DD-PBE0 on HSE06 geometries run on monoclinic HfO2 [#14], interstitial ruthenium, charge -1, spin 1/2, about C1 symmetry, nucleus: O with 4 Hf at 2.18 to 2.32 Å and 1 Ru at 2.28 Å, 2.28 Å from the atom with the most spin (remark: this charge is never the stable one) finished: Fermi contact hyperfine coupling a_iso of ¹⁷O = -75.4 MHz, anisotropic part b of the ¹⁷O hyperfine interaction (A∥ = a_iso + 2b) = -11.7 MHz, ¹⁷O quadrupolar coupling constant CQ = -1.65 MHz, Voronoi spin population of the atom = 0.079 electrons
HSE run on α-quartz SiO2, substitutional germanium impurity at the silicon site complexed with a substitutional phosphorus impurity at the silicon site, charge 0, spin 1/2, about C1 symmetry, nucleus: O with 1 Si at 1.60 Å and 1 Ge at 1.78 Å, 1.78 Å from the atom with the most spin, the higher in isotropic coupling's size of 2 such (remark: this charge is never the stable one) finished: Fermi contact hyperfine coupling a_iso of ¹⁷O = -78.8 MHz, anisotropic part b of the ¹⁷O hyperfine interaction (A∥ = a_iso + 2b) = -5.68 MHz, ¹⁷O quadrupolar coupling constant CQ = -6.32 MHz, EFG asymmetry parameter η = 0.29, Voronoi spin population of the atom = 0.039 electrons, l = 0 projected spin population in the atom's PAW sphere = 0.009 electrons